DFT results

When As$_{5}$B$_{4}$Ga (Cm) is calculated with PBEsol, the volume is 15.1 Å³ per atom.
We ran PBEsol on scandium disilicide (ScSi$_{2}$) (P6/mmm) (remark: without LO-TO splitting) and found that its top optical phonon is 454 cm⁻¹.
When Be$_{3}$S$_{5}$SeZn$_{3}$ (P3m1) (+2% (0001) biaxial strain, out-of-plane dimension fixed) is calculated with PBEsol, the calculated smallest direct gap is 2.209 eV.
When C$_{2}$MoSiTa$_{2}$ (I4mm) is calculated with MACE-MPA-0 (machine-learned potential), the energy of formation is -0.20 eV per atom.